We ran r²SCAN+rVV10 on the reaction Hf(NMe2)4 → C8H23HfN4* + H* (by C-H scission; Hf(NMe2)4 = tetrakis(dimethylamido)hafnium) at a full inhibitor layer of butanethiol (bound by BuSH → C4H9S* + ½ H2; 6.5 per nm²) on clean (110) surface of NiAl (0.92 nm² of surface per supercell) (remark: not checked against measurements; a surface atom is drawn up, over an unknown barrier; from a constrained structure, not a true saddle; the inhibitors move aside, over an unknown barrier) and found that its saddle-point energy relative to the isolated reactants is 6.32 eV and its shift of the transition-state energy by the inhibitor, inhibited less uninhibited surface, each at its best site is 7.81 eV. When the reaction [C4H9S]* + Hf(MeCp)2Me2 → Me* + [C4H9S]Hf(MeCp)2Me (Hf(MeCp)2Me2 = dimethylbis(methylcyclopentadienyl)hafnium) at a full inhibitor layer of butanethiol (bound by BuSH → C4H9S* + ½ H2; 6.1 per nm²) on clean tungsten (110) surface (1.48 nm² of surface per supercell) is calculated with rev-vdW-DF2//r²SCAN+rVV10 (remark: not checked against measurements; a structure isn't fully relaxed; an inhibitor lifts off the surface, over an unknown barrier; from a constrained structure, not a true saddle), the saddle-point energy relative to the isolated reactants is 4.77 eV and the reaction barrier from the adsorbed state is 5.20 eV. We ran optB88-vdW//r²SCAN+rVV10 on the reaction [C8H18O3P]H* + Ru(EtCp)2 → [C8H18O3P]Ru(EtCp)* + EtCpH (Ru(EtCp)2 = bis(ethylcyclopentadienyl)ruthenium) at a full inhibitor layer of octylphosphonic acid (bound by OctPO3H2 → PC8H18O3* + ½ H2; 5.7 per nm²) on bare Ru(0001) (1.57 nm² cell) (remark: not checked against measurements; a lower path may exist; an inhibitor lifts off the surface, over an unknown barrier; from a constrained structure, not a true saddle) and found that its saddle-point energy relative to the isolated reactants is 11.44 eV and its reaction barrier from the adsorbed state is 12.09 eV. When the reaction O-[C4H12NSi]* + MoO2(acac)2 → O-MoO(acac)2(O[C4H12NSi])* (MoO2(acac)2 = bis(acetylacetonato)dioxomolybdenum) at a full inhibitor layer of bis(dimethylamino)dimethylsilane (bound by SiMe2(NMe2)2 + H* → SiC4H12N* + C2H7N; 1.8 per nm²) on amorphous Al2O3 with 7.2 OH per nm² (1.11 nm² cell) is calculated with ωB97M-V//r²SCAN+rVV10 (remark: not checked against measurements; one patch of a glass that a learned potential made; the slab has a lower form), the saddle-point energy relative to the isolated reactants is 1.97 eV and the ΔE, separated reactants → adsorbed products is -0.61 eV. When the reaction Co(CO)3(NO) → Co(CO)3* + NO* at a full inhibitor layer of aniline (bound by aniline → C6H6N* + ½ H2; 5.4 per nm²), less one molecule per cell, on clean copper (111) surface (1.48 nm² of surface per supercell) is calculated with optB88-vdW//r²SCAN+rVV10 (remark: not checked against measurements; from a constrained structure, not a true saddle; the top may be a constrained point on the way into the layer), the saddle-point energy relative to the isolated reactants is 0.73 eV and the shift of the transition-state energy by the inhibitor, inhibited less uninhibited surface, each at its best site is 0.96 eV. We ran rev-vdW-DF2//r²SCAN+rVV10 on the reaction O-H* + LaCp3 → O-La(C5H5)2* + CpH (LaCp3 = tris(cyclopentadienyl)lanthanum) at a full inhibitor layer of (dimethylamino)trimethylsilane (bound by SiMe3(NMe2) + H* → SiC3H9* + C2H7N; 2.5 per nm²), less one molecule per cell, on amorphous HfO2 surface bearing 6.7 OH groups per nm² (1.19 nm² of surface per supercell) (remark: not checked against measurements; one patch of a glass that a learned potential made) and found that its saddle-point energy relative to the isolated reactants is 0.01 eV, its reaction barrier from the adsorbed state is 1.10 eV, its shift of the transition-state energy by the inhibitor, inhibited less uninhibited surface, each at its best site is 0.89 eV, its ΔE, separated reactants → adsorbed products is -0.40 eV and its ΔE_rxn (separated reactants → separated products) is -1.15 eV. We ran optB88-vdW//r²SCAN+rVV10 on the reaction Mo(cht)(CO)3 → MoC10H8O3* (in which its C bonds to the surface's N; Mo(cht)(CO)3 = tricarbonyl(cycloheptatriene)molybdenum) on bare c-TaN(100) (distorted) (1.54 nm² of surface per supercell) (remark: r2SCAN+rVV10 missed its lab check on barriers; a structure isn't fully relaxed; its electronic state is in doubt; the ideal slab's distortion is peculiar to this cell) and found that its saddle-point energy relative to the isolated reactants is -1.66 eV. We ran optB88-vdW//r²SCAN+rVV10 on the reaction Ru(tmm)(CO)3 → C7H5O3Ru* + H* (by C-H scission, and then H2O leaves to the gas; Ru(tmm)(CO)3 = tricarbonyl(trimethylenemethane)ruthenium) at a full inhibitor layer of (dimethylamino)trimethylsilane (bound by SiMe3(NMe2) + H* → SiC3H9* + C2H7N; 2.8 per nm²) on native cobalt oxide, modelled as wurtzite CoO(0001) with 5.7 bridging OH/nm² (1.40 nm² of surface per supercell) (remark: not checked against measurements; an unconfirmed saddle; this method nearly closes the oxide's gap) and found that its saddle-point energy relative to the isolated reactants is 2.53 eV, its reaction barrier from the adsorbed state is 3.03 eV and its shift of the transition-state energy by the inhibitor, inhibited less uninhibited surface, each at its best site is 2.33 eV. We ran optB88-vdW//r²SCAN+rVV10 on the reaction [C8H18O3P]* + Ru(tmm)(CO)3 → [C8H18O3P]Ru(tmm)(CO)2* + CO (Ru(tmm)(CO)3 = tricarbonyl(trimethylenemethane)ruthenium) at a full inhibitor layer of octylphosphonic acid (bound by OctPO3H2 → PC8H18O3* + ½ H2; 5.0 per nm²) on clean (100) surface of TiN (1.78 nm² of surface per supercell) (remark: not checked against measurements; from a constrained structure, not a true saddle) and found that its saddle-point energy relative to the isolated reactants is 3.95 eV and its reaction barrier from the adsorbed state is 4.49 eV. When the reaction O-[C6H11]* + MoO2Cl2 → O-MoOCl2(O[C6H11])* at a full inhibitor layer of 3-hexyne (bound by hexyne + H* → C6H11*; 2.7 per nm²), less one molecule per cell, on amorphous WO3 slab with a surface OH density of 4.1 per nm², modeling the native oxide on tungsten (1.46 nm² of surface per supercell) is calculated with optB88-vdW//r²SCAN+rVV10 (remark: not checked against measurements; one patch of a glass that a learned potential made), the saddle-point energy relative to the isolated reactants is 1.37 eV, the reaction barrier from the adsorbed state is 2.08 eV and the ΔE, separated reactants → adsorbed products is -0.35 eV. We ran rev-vdW-DF2//r²SCAN+rVV10 on the reaction Ta(NtBu)(NMe2)3 → Ta(NtBu)(NMe2)2* + NMe2* (Ta(NtBu)(NMe2)3 = (tert-butylimido)tris(dimethylamido)tantalum) at a full inhibitor layer of (dimethylamino)trimethylsilane (bound by SiMe3(NMe2) → SiC5H14N* + ½ H2; 2.0 per nm²) on clean molybdenum (110) surface (1.54 nm² of surface per supercell) (remark: not checked against measurements; from a constrained structure, not a true saddle; the inhibitors move aside, over an unknown barrier) and found that its saddle-point energy relative to the isolated reactants is 1.45 eV, its reaction barrier from the adsorbed state is 1.97 eV and its shift of the transition-state energy by the inhibitor, inhibited less uninhibited surface, each at its best site is 4.85 eV. When the reaction MoCl5 → MoCl4* + Cl* on Ge(100)-(2×1) with H-Ge-Ge-H surface dimers (one H per dimer atom) (1.28 nm² of surface per supercell) is calculated with HSE06-D3(BJ)//r²SCAN+rVV10 (remark: r2SCAN+rVV10 missed its lab check on barriers; a lower path may exist), the saddle-point energy relative to the isolated reactants is -0.21 eV. We ran optB88-vdW//r²SCAN+rVV10 on the reaction CoCp2 → C10H9Co* + H* (by C-H scission; CoCp2 = bis(cyclopentadienyl)cobalt) at a full inhibitor layer of acetic acid (bound by AcOH → C2H3O2* + ½ H2; 6.8 per nm²), less one molecule per cell, on clean cobalt (0001) surface (1.47 nm² of surface per supercell) (remark: not checked against measurements; the inhibitors move aside, over an unknown barrier) and found that its saddle-point energy relative to the isolated reactants is 0.40 eV, its shift of the transition-state energy by the inhibitor, inhibited less uninhibited surface, each at its best site is 1.41 eV and its ΔE, separated reactants → adsorbed products is 0.06 eV. When the reaction MoCl5 → MoCl4* + Cl* at a full inhibitor layer of butanethiol (bound by BuSH → C4H9S* + ½ H2; 5.4 per nm²) on clean platinum (111) surface (1.67 nm² of surface per supercell) is calculated with optB88-vdW//r²SCAN+rVV10 (remark: not checked against measurements; an unconfirmed saddle; includes a rearrangement of the surface; the inhibitors move aside, over an unknown barrier), the saddle-point energy relative to the isolated reactants is 1.35 eV and the shift of the transition-state energy by the inhibitor, inhibited less uninhibited surface, each at its best site is 3.70 eV. We ran r²SCAN+rVV10 on the reaction [C6H6N]* + MoO2Cl2 → Cl* + [C6H6N]MoO2Cl at a full inhibitor layer of aniline (bound by aniline + OH* → C6H6N* + H2O; 3.3 per nm²) on hydroxylated hexagonal La2O3(0001), with 10.0 OH per nm² (1.20 nm² cell) (remark: not checked against measurements; from a constrained structure, not a true saddle; the constraint may raise the top; the slab has a lower form; the surface has many forms, and lower ones may exist) and found that its saddle-point energy relative to the isolated reactants is -0.39 eV and its reaction barrier from the adsorbed state is 0.41 eV. We ran HSE06-D3(BJ)//r²SCAN+rVV10 on the reaction O-[C10H23Si]* + MoCl5 → O-MoCl4* + [C10H23Si]Cl at a full inhibitor layer of (dimethylamino)dimethyl(octyl)silane (bound by SiMe2(nOct)(NMe2) + H* → SiC10H23* + C2H7N; 2.8 per nm²), less one molecule per cell, on amorphous SiO2 with 4.1 OH per nm² (1.45 nm² cell) (remark: not checked against measurements; one patch of a glass that a learned potential made; the reference layer relaxed to a lower form; the slab has a lower form) and found that its saddle-point energy relative to the isolated reactants is 2.25 eV, its reaction barrier from the adsorbed state is 3.00 eV, its ΔE, separated reactants → adsorbed products is 0.70 eV and its ΔE_rxn (separated reactants → separated products) is 0.62 eV.